BEEF-vdW, on RPBE's structures predicts that the (10-10) facet of hexagonal La7Ni3 in P63mc has an adsorption energy of H by BEEF-vdW of -0.76 eV, an adsorption energy of CO by BEEF-vdW of -2.67 eV and an adsorption energy of H less that of CO by BEEF-vdW of 1.90 eV.
BEEF-vdW, on RPBE's structures predicts that the (130) facet of orthorhombic Ni5Si2 in Cccm has an adsorption energy of H by BEEF-vdW of -0.59 eV, an adsorption energy of S by BEEF-vdW of -1.72 eV and an adsorption energy of H less that of S by BEEF-vdW of 1.12 eV.